| Formula | Space group | System | Functional | Result |
|---|---|---|---|---|
| β-silicon nitride | #176 | point defect Nb_Si | HSE06 | nearest-neighbour distance dNN of Nb (neighbour: N), charge -3 1.77 Å; Nb off-site displacement, q = -3 0.84 Å |
| silicon carbodiimide nitride | #41 | point defect Nb_Si | r2SCAN | nearest-neighbour distance dNN of Nb (neighbour: N), charge +1 1.90 Å; Nb off-site displacement, q = +1 0.16 Å; nearest-neighbour distance dNN of Nb (neighbour: N), charge 0 1.97 Å; Nb off-site displacement, q = 0 0.28 Å; nearest-neighbour distance dNN of Nb (neighbour: N), charge -1 2.05 Å; Nb off-site displacement, q = -1 0.44 Å |